Computed values

At the RPBE level, NiZnSb (space group F-43m) (remark: not checked against measurements) shows a (ħω_p)² of 38.9 eV².
At the PBEsol level, GaCu₂Sr (space group R3̄m, rhombohedral) (remark: not checked against measurements) shows an aa component of the squared intraband plasma frequency, (ħω_p,aa)² of 46.4 eV² and a c-axis Drude plasma energy squared of 8.78 eV².